First-principles data

compound, symmetry, functional, result
Hf₅TaFe₄, "P4/mmm, #123", r2SCAN, a 3.130 Å; lattice parameter c 16.54 Å; crystal density 13.29 g/cc; mean nearest-neighbour distance 2.735 Å; shortest interatomic distance 2.702 Å
SrB₂MnO₆, "R3̄, #148", GW (G0W0@HSE06), calculated max. energy gap near EF 4.569 eV; calculated energy gap between occupied and unoccupied states 4.569 eV